Simulation summary

When CuPdSe3 (space group No. 11) is calculated with DFT-r2SCAN, the shortest Cu–Se distance is 2.35 Å and the shortest Pd–Se distance is 2.50 Å.
We ran DFT-HSE06 on Co2Ge3O8 (space group No. 12) and found that its calculated smallest direct gap is 3.76 eV.